CsLiHgS2 (I-4m2)
functional: PET-MAD-S 1.6 (machine-learned potential)
isotropic shear modulus μ (Hill approximation): 15.56 GPa
polycrystalline Young's modulus (Hill): 38.91 GPa
elastic stiffness c11: 59.36 GPa
elastic stiffness c12: 7.93 GPa
elastic stiffness c13: 14.61 GPa
elastic stiffness c33: 42.27 GPa

RuCu2 intermetallic (P-3m1)
functional: r²SCAN
atomic volume: 12.4 Å^3/atom

CaPtFeSi2 (I-4m2)
functional: optPBE-vdW
E_form: -0.70 eV atom⁻¹

chalcopyrite magnesium silicon phosphide (I-42d), at 1 GPa
functional: HSE
calculated minimum direct band gap: 1.969 eV
measured: MgSiP2 (chalcopyrite, I-42d) at ambient pressure: band gap = 2.03 eV (298 K, pseudodirect, E perpendicular to c, photoconductivity)